DFT results

Calculations on BeCdGe2As4 (space group I-4) with DFT (r2SCAN) yield a cell volume per atom of 22 Å3/atom.
Calculations on BaSnF6 (space group No. 225) ((001) biaxial strain, ε = -1.6%) with DFT (PBEsol) yield a static k value of 5.
With MACE-MPA-0 (machine-learned potential), we obtain for PdPtSn2 (space group No. 31) a highest zone-center phonon frequency of the computed cell of 170.4 cm^-1 and a mixing energy relative to PdSn and PtSn in the Pnma structure of -7.853 meV per atom.
Calculations on MgTaCu4 (space group F-43m) with DFT (r2SCAN) yield a calculated E_g of 0.0 eV.
With hybrid DFT (HSE06), we obtain for NaLiSrBr4 (space group No. 8) (under an applied pressure of 1 GPa) an a-axis length of 14.91 Å, a lattice parameter b of 4.472 Å, a lattice parameter c of 6.742 Å, a ρ_calc of 3.428 g/cm³, a mean nearest-neighbor separation of 2.680 Å and a minimum distance from Na to its nearest neighbors of 2.754 Å.
Calculations on Sr3CaAu2Sb2 (space group No. 115) with DFT (PBEsol) yield a harmonic mean of the directional hole effective masses of 0.100 mₑ, a Voigt–Reuss–Hill shear modulus of 25.47 GPa, a VRH Young's modulus of 64.22 GPa, a highest zone-center phonon frequency of the computed cell of 175.3 cm^-1, a mixing energy relative to Sr2AuSb and Ca2AuSb in the Fm-3m structure of 8.285 meV per atom and a ν_VRH of 0.261.
Measurements on unstrained Ta (bcc, Im-3m) find a = 3.29 Å (298 K). Measurements on unstrained Ta (cubic, Im-3m) find a density of 16.6 g/cm³. Calculations on Ta (space group No. 229) (under uniaxial strain of -1.2% in the [111] direction) with DFT (r2SCAN) yield an a-axis length of 3.304 Å, a ρ_calc of 16.67 g/cm³, a mean nearest-neighbor separation of 2.830 Å, a minimum distance from Ta to its nearest neighbors of 2.830 Å, a longest center-to-vertex distance in the Ta coordination polyhedron of 2.871 Å and an avg. transverse strain ε_T of 0.437 %.
With vdW-DF2, we obtain for B20 CoSi (space group P213) (-1.5% uniaxial strain along [111]) a strain energy of 2.071 meV per atom and a uniaxial stress σ (positive in tension) of -3.867 GPa.
With DFT (PBEsol), we obtain for Mg4IrCu (space group No. 97) (under an applied pressure of 5 GPa) (remark: without LO-TO splitting) a top zone-centre optical mode of 328 cm^-1.
Calculations on Pt5Zn3 (space group No. 166) with hybrid DFT (HSE06) (remark: doubtful: it includes the strain energy of another functional's geometry) yield a heat of formation of -0.5 eV per atom.
Calculations on Zr2AuZn (space group No. 139) with hybrid DFT (HSE06) yield a cell volume per atom of 19 Å3/atom.
Calculations on In2Ga2N3Sb (space group No. 160) (under an applied pressure of 8 GPa) with hybrid DFT (HSE06) yield a DOS within ~0.2 eV of E_F of 0.079 states/eV per atom.